- orthorhombic CsRbAuF (No. 63): r2SCAN+rVV10 crystal density 5.68 g/cm3, E_coh 3.14 eV atom⁻¹
- monoclinic Lu6(BO3)4(CO3)2(C2O4) (No. 14): DFT-r2SCAN static k value 9.3
- ScZrRhPd (F-43m): anisotropic Eliashberg theory in PBEsol anisotropic Eliashberg T_c 4.3 K
- trigonal Na6SnSb (No. 156): DFT-r2SCAN crystal density 2.61 g/cm3, energy relative to competing phases 33 meV per atom, E_coh 1.90 eV atom⁻¹, density of states at the Fermi energy 0.43 per eV per atom
- orthorhombic Rb3TaSe4 (No. 62): r2SCAN+rVV10 formation energy -1.35 eV atom⁻¹
- cubic PtCuBe4 (No. 216): DFT-r2SCAN total magnetic moment per atom 0.00 μB/atom
- half-Heusler MgCuSn: isotropic Eliashberg theory in PBEsol isotropic Migdal–Eliashberg critical temperature 0.0 K
- orthorhombic SrPdAg4 (No. 65): DFT-r2SCAN formation energy -0.27 eV atom⁻¹